First-principles data

compound; symmetry; functional; result
monoclinic Ag3InGa8Se14; Cm, #8; r2SCAN+rVV10; calculated bandgap 1.9 eV
tetragonal Sc8Sb; I4/mmm, #139; r²SCAN; "Drude plasma frequency 1.87 eV; Fermi-surface rms average of vF 1.67 ×10⁵ m/s; product of resistivity and mean free path 25.3 ×10⁻¹⁶ Ω m²; ħω_p,min 1.75 eV; maximum Drude plasma frequency 2.09 eV; resistivity × MFP along the best axis 20.1 ×10⁻¹⁶ Ω m²"
monoclinic HfTi5C5; C2/m, #12; r²SCAN; "Drude plasma frequency 3.08 eV; Fermi-surface rms average of vF 3.51 ×10⁵ m/s; product of resistivity and mean free path 19.6 ×10⁻¹⁶ Ω m²; ħω_p,min 2.64 eV; maximum Drude plasma frequency 3.58 eV; resistivity × MFP along the best axis 15.3 ×10⁻¹⁶ Ω m²"
Cs2RbTlBi2; Ibam; HSE06; "calculated smallest valence-to-conduction band separation at the same k-point 0.63 eV; calculated energy gap including spin-orbit interaction 0.00 eV"